Task: estimate the r²SCAN shifted to the HSE06 gap result for orthorhombic Na$_{2}$NHSO$_{3}$ [Pccn, No. 56].
Answer: energy at which direct absorption first reaches 1 per micrometre 5.91 eV, computed onset–gap separation (E$_{onset}$ − E$_{gap}$) 0.35 eV, energy at which direct absorption first reaches 10 per micrometre 8.35 eV, α$_{direct}$ at λ = 589 nm 0.00 per μm and ideal solar cell efficiency for a 0.5 μm thick absorber with direct absorption only 0.0 %

Task: estimate the r²SCAN shifted to the HSE06 gap result for CaMgZn2O4 [I-42m].
Answer: energy at which direct absorption first reaches 1 per micrometre 3.71 eV, computed onset–gap separation (E$_{onset}$ − E$_{gap}$) 0.10 eV, energy at which direct absorption first reaches 10 per micrometre 4.38 eV, α$_{direct}$ at λ = 589 nm 0.00 per μm and ideal solar cell efficiency for a 0.5 μm thick absorber with direct absorption only 0.5 %

Task: estimate the r²SCAN+rVV10 shifted to the HSE06 gap result for hexagonal lanthanum plutonium chloride (LaPuCl$_{6}$) [P$\bar{6}$, No. 174].
Answer: energy at which direct absorption first reaches 1 per micrometre 3.43 eV, computed onset–gap separation (E$_{onset}$ − E$_{gap}$) 0.14 eV, energy at which direct absorption first reaches 10 per micrometre 6.96 eV, α$_{direct}$ at λ = 589 nm 0.00 per μm and ideal solar cell efficiency for a 0.5 μm thick absorber with direct absorption only 1.0 %

Q: What does r²SCAN shifted to the HSE06 gap + spin-orbit coupling give for Cs4Bi2CdCl12 [R-3m]?
A: The energy at which direct absorption first reaches 1 per micrometre is 3.55 eV, the computed onset–gap separation (E$_{onset}$ − E$_{gap}$) is 0.13 eV, the energy at which direct absorption first reaches 10 per micrometre is 3.79 eV, the α$_{direct}$ at λ = 589 nm is 0.00 per μm and the ideal solar cell efficiency for a 0.5 μm thick absorber with direct absorption only is 1.1 %.

Task: estimate the r²SCAN+rVV10 shifted to the HSE06 gap result for orthorhombic RbLaSiS$_{4}$ [Pnma, No. 62].
Answer: energy at which direct absorption first reaches 1 per micrometre 3.78 eV, computed onset–gap separation (E$_{onset}$ − E$_{gap}$) 0.10 eV, energy at which direct absorption first reaches 10 per micrometre 4.41 eV, α$_{direct}$ at λ = 589 nm 0.00 per μm and ideal solar cell efficiency for a 0.5 μm thick absorber with direct absorption only 0.3 %

Q: What does r²SCAN+U shifted to the HSE06 gap give for monoclinic barium nickel fluoride (Ba$_{2}$Ni$_{3}$F$_{10}$) [C2/m, No. 12]?
A: The energy at which direct absorption first reaches 1 per micrometre is 6.28 eV, the computed onset–gap separation (E$_{onset}$ − E$_{gap}$) is 0.15 eV, the energy at which direct absorption first reaches 10 per micrometre is 6.81 eV, the α$_{direct}$ at λ = 589 nm is 0.00 per μm and the ideal solar cell efficiency for a 0.5 μm thick absorber with direct absorption only is 0.0 %.

Task: estimate the r²SCAN shifted to the HSE06 gap result for monoclinic rubidium strontium bismuth oxide (Rb$_{3}$Sr$_{2}$BiO$_{6}$) [C2/m, No. 12].
Answer: energy at which direct absorption first reaches 1 per micrometre 3.27 eV, computed onset–gap separation (E$_{onset}$ − E$_{gap}$) 0.26 eV, energy at which direct absorption first reaches 10 per micrometre 3.67 eV, α$_{direct}$ at λ = 589 nm 0.00 per μm and ideal solar cell efficiency for a 0.5 μm thick absorber with direct absorption only 2.3 %

Task: estimate the r²SCAN shifted to the HSE06 gap result for tetragonal zinc aluminum sulfide (ZnAl$_{2}$S$_{4}$) [P$\bar{4}$2m, No. 111].
Answer: energy at which direct absorption first reaches 1 per micrometre 4.22 eV, computed onset–gap separation (E$_{onset}$ − E$_{gap}$) 0.15 eV, energy at which direct absorption first reaches 10 per micrometre 5.05 eV, α$_{direct}$ at λ = 589 nm 0.00 per μm and ideal solar cell efficiency for a 0.5 μm thick absorber with direct absorption only 0.0 %